Simulation summary

| formula | space group | system | theory | remark | result |
|---|---|---|---|---|---|
| ilmenite-type zinc metastannate | #148 | +3% biaxial strain parallel to (0001) | DFT (r2SCAN) | - | energy difference ΔE with respect to the unstrained lattice 23.14 meV atom⁻¹; average in-plane normal stress (+ tensile, − compressive) 10.55 GPa |
| CsI2 | #12 | shear strain of +2.25% between the [010] and [100] directions | DFT-PBEsol | - | energy difference ΔE with respect to the unstrained lattice 0.195 meV atom⁻¹; shearing stress 0.053 GPa |
| ZnS (zinc sulfide) | #156 | -1% biaxial strain parallel to (11-20) | DFT-PBEsol | - | energy difference ΔE with respect to the unstrained lattice 1.705 meV atom⁻¹; average in-plane normal stress (+ tensile, − compressive) -1.428 GPa |
| HfZr2Cu | #123 | +1.6% biaxial (001) strain at constant perpendicular cell length | PET-OMat-S (machine-learned potential) | - | energy difference ΔE with respect to the unstrained lattice 7.363 meV atom⁻¹; average in-plane normal stress (+ tensile, − compressive) 3.578 GPa |
| HfSn3SSe7 | #156 | -1.2% biaxial strain parallel to (0001) | DFT (LDA) | - | energy difference ΔE with respect to the unstrained lattice 3.122 meV atom⁻¹; average in-plane normal stress (+ tensile, − compressive) -1.698 GPa |
| monoclinic silver carbonate | - | -1.5% biaxial strain parallel to (010) | DFT (r2SCAN) | - | energy difference ΔE with respect to the unstrained lattice 1.637 meV atom⁻¹; average in-plane normal stress (+ tensile, − compressive) -1.410 GPa |
| SrPtCuZn | #160 | +2.4% uniaxial strain parallel to [1-100] | PET-OMat-S (machine-learned potential) | - | energy difference ΔE with respect to the unstrained lattice 3.302 meV atom⁻¹; uniaxial tensile stress (negative in compression) 1.943 GPa |
| SbNTe | #14 | +1% biaxial strain parallel to (001) | rVV10 | doubtful: the cells may differ in a second way, such as a distortion that only some of them made, so their differences needn't come from the stated change | energy difference ΔE with respect to the unstrained lattice -1.015 meV atom⁻¹ |